crystal	symmetry	system	functional	result
Y2Fe3Co4C3	P6/mmm	-	DFT-PBE	cell parameter a 4.997 Å; lattice parameter c 12.58 Å
V5C2N3	R-3m	at 8 GPa	DFT-PBEsol	cell parameter a 2.868 Å; lattice parameter c 35.37 Å; density 6.342 g/cm3; ⟨dNN⟩ 2.017 Å